First-principles data

| formula | symmetry | system | functional | remark | result |
|---|---|---|---|---|---|
| orthorhombic Co1 P2 Ru1 | Pmn21, No. 31 | - | DFT (r2SCAN) | - | modulus of rigidity 107 GPa; Young modulus 274 GPa |
| Sc4Rh3Ir | P4/mmm | - | DFT (r2SCAN) | - | average volume per atom 17 Å³ per atom |
| monoclinic Fe1 Mo1 O3 | C2/m, No. 12 | - | r2SCAN+U | - | formation energy per atom -1.8 eV per atom |
| Ag4SbPS6 | Cm | (021) surface | DFT (r2SCAN) | - | surface energy per unit area 0.3 J/m2 |
| tetragonal B1 Ni4 Si1 | P4/nbm, No. 125 | - | DFT (r2SCAN) | - | magnetic moment per atom 0.0 Bohr magnetons per atom |
| cubic K2 O6 Sb1 Ta1 | Fm-3m, No. 225 | - | DD-RSH-CAM with spin-orbit coupling | - | calculated E_gap 5.8 eV |
| triclinic gadolinium pyrosilicate | - | - | DFT (r2SCAN) | without LO-TO splitting | highest optical phonon frequency at Γ 1026 cm⁻¹ |
| orthorhombic Ca1 Lu1 Na1 O6 Zn3 | P212121, No. 19 | - | DFT (r2SCAN) | - | magnetic moment per atom 0.0 Bohr magnetons per atom |
| monoclinic aluminum antimonate | P21/c, No. 14 | - | DFT (r2SCAN) | - | r2SCAN phonon thermal conductivity in the a direction at 300 K from Boltzmann transport theory 30.51 W/m·K; phonon thermal conductivity along b at 300 K from r²SCAN Boltzmann transport calculations 20.02 W/m·K; c-axis κ_lat at 300 K from first-principles Boltzmann transport (r²SCAN) 28.28 W/m·K; thermal-conductivity-weighted median phonon mean free path at 300 K from r2SCAN BTE calculations 56.6 nm; direction-averaged phonon thermal conductivity of the isotopically pure crystal at 300 K from the Boltzmann transport equation with r2SCAN 24.53 W/m·K; τ_4ph⁻¹/τ_tot⁻¹ for heat-carrying modes (r2SCAN-BTE, T = 300 K) 2.7 % |
| orthorhombic La1 Pt1 Rh3 Sb1 Te3 Y3 | Amm2, No. 38 | - | DFT (r2SCAN) | - | bulk elastic modulus 98 GPa |
| orthorhombic Cs3 Te4 V1 | Pnma, No. 62 | temperature: 300 | r2SCAN+rVV10 | - | c-axis κ_lat at 300 K from first-principles Boltzmann transport (r²SCAN) 0.18 W/m·K |
| cubic Be1 Co2 O4 | Fd-3m, No. 227 | - | DFT (r2SCAN) | - | modulus of rigidity 145 GPa; Young modulus 364 GPa |
| hexagonal ordered NiIn0.5Ga0.5 | P-6m2, No. 187 | spin-orbit: if heavy | DFT (r2SCAN) | - | phonon-limited resistivity along the most conductive direction at 300 K 3.68 uOhm cm; ρ_max/ρ_min over crystal directions 7.85; electrical resistivity due to phonon scattering at 77 K in the Ziman approximation, using r2SCAN with any correction for spin-orbit interaction 1.31 uOhm cm; r2SCAN phonon-limited temperature coefficient of resistivity α at 300 K with any correction for spin-orbit coupling 0.364 % per K; r2SCAN Drude scattering time τ of electrons at 300 K, including any SOC correction 23.2 fs; ωp (r2SCAN + SOC correction, if any) 4.89 eV |
| orthorhombic O6 Ta2 Yb1 (201) surface | Pnma, No. 62 | - | DFT (r2SCAN) | - | IP 2.7 eV |
| Ca2Al3 | Fdd2 | - | Meep, on r2SCAN | - | WGP extinction ratio at 193 nm 7.9 dB; transmission of the wire grid at 193 nm 25 % |
| rhombohedral Nd1 O3 Tl1 (0001) surface | R-3, No. 148 | - | r2SCAN+rVV10 | 4f levels left out | IP 6.3 eV |